DFT results

crystal & space group & case & functional & result \\
\hline
MgAl2Se4 & I-42m & - & WC & calculated minimum direct energy gap 2.048 eV \\
XeF2 & I4/mmm & - & vdW-DF3-opt1 & atomic volume 20.2 Å³/atom \\
GaPd8 & I4/mmm & - & GFN1-xTB (tight binding) & K_0 139 GPa \\
GaCuPdBa & R3m & - & PET-OMAD-S (machine-learned potential) & E_form -0.43 eV per atom \\
Ru2AlGa & P4/mmm & - & HSE06 hybrid DFT & atomic volume 13.3 Å³/atom \\
FeSi2 & Fm-3m & (111) in-plane biaxial strain of +1%, no out-of-plane cell relaxation & HSEsol & density of states within about 0.2 eV of the Fermi energy 0.680 states/eV per atom; Fermi velocity averaged over the Fermi surface 5.344 10⁵ m/s; strain-induced change in total energy 3.158 meV/atom; average of the two in-plane principal stresses (tension taken as positive) 4.037 GPa \\
CrMo3 & Immm & +2% equibiaxial strain in (001) & GGA-PBEsol & density of states within about 0.2 eV of the Fermi energy 0.717 states/eV per atom; Fermi velocity averaged over the Fermi surface 5.812 10⁵ m/s; strain-induced change in total energy 14.86 meV/atom; average of the two in-plane principal stresses (tension taken as positive) 7.946 GPa \\
SnF3 & C2/m & - & HSE06+D3 & atomic volume 12.9 Å³/atom \\